DFT results

1. Pd9SnGe2 (P4/mmm): r²SCAN DOS at EF with SOC 0.25 per eV per atom
2. DyNi4As2 (P42/mnm): r²SCAN number of electrons in occupied 5d states per Dy atom 2.5, number of electrons in occupied 3d states per Ni atom 8.9, mean energy of the filled nickel 3d states measured from the Fermi level -1.97 eV, number of electrons in occupied 4s states per As atom 1.5, mean energy of the filled arsenic 4s states measured from the Fermi level -12.50 eV, number of electrons in occupied 4p states per As atom 3.8